r2SCAN+rVV10 run on monoclinic MgTlSbS₃ [P2₁/m, monoclinic] finished: volume = 26.5 Å³/atom
HSE06 run on rhombohedral UAg₂Br₆ [R3̄, rhombohedral] finished: sizes of the largest moments within atomic spheres (U) = 1.95 μB
r2SCAN+U run on trigonal UCaRbCl₆ [P3̄1c, trigonal] finished: quadrupole coupling size (Ca) = 0.190 MHz, highest NQR line (Ca) = 0.041 MHz, field gradient Vzz (Cl) = -2.96 ×10²¹ V/m², field gradient's asymmetry (Cl) = 0.48, quadrupole coupling size (Cl) = 5.86 MHz, highest NQR line (Cl) = 3.04 MHz
r²SCAN run on orthorhombic Ga₅Ni₄La₂ [Fmmm, orthorhombic] finished: mean Bader basin volume (La) = 21.6 Å³, mean Bader basin volume (Ni) = 15.7 Å³, mean Bader basin volume (Ga) = 16.6 Å³
r2SCAN+rVV10 run on triclinic C₁₆H₁₁NO [P1̄, triclinic] finished: formation energy = 0.21 eV/atom
r²SCAN run on orthorhombic Sr₄Ge₃Si [Pmm2, orthorhombic] finished: states at the Fermi level = 0.26 per eV per atom
HSE06 run on hexagonal ZnK₆S₄ [P6₃mc, hexagonal] finished: theoretical least direct gap = 2.99 eV, theoretical band gap with spin-orbit coupling = 2.98 eV
r²SCAN run on SrBi4Ti4O15 [Cmc21] finished: hole mass (along b) = 3.9 m_e, hole mass (along c) = 8.3 m_e
r²SCAN run on tetragonal Ga₂RuCoY [I4̄m2, tetragonal] finished: magnetic moment = 0.01 μB/atom
r2SCAN+rVV10 run on C6H4Br2S [P21/c] finished: electrons per atom (filled shells, C 2p) = 3.1, electrons per atom (filled shells, H 1s) = 0.7, band centre from the valence band top (filled shells, H 1s) = -6.49 eV, electrons per atom (filled shells, S 3p) = 3.9, band centre from the valence band top (filled shells, S 3p) = -3.80 eV, electrons per atom (filled shells, Br 4p) = 5.0
r²SCAN run on CaCu5-type Cu₅Yb finished: plasma frequency = 5.59 eV, rms Fermi velocity = 5.35 ×10⁵ m/s, resistivity times mean free path = 9.18 ×10⁻¹⁶ Ω m², lowest plasma frequency = 4.74 eV, highest plasma frequency = 6.98 eV, resistivity times mean free path along best axis = 6.29 ×10⁻¹⁶ Ω m²
r²SCAN run on TaNi4Au [F-43m] finished: interband ε2 (0.5 eV) = 104, interband ε2 (0.75 eV) = 83, interband ε2 (1 eV) = 56, interband ε2 (1.25 eV) = 51, interband ε2 (1.5 eV) = 39, interband ε2 (2 eV) = 21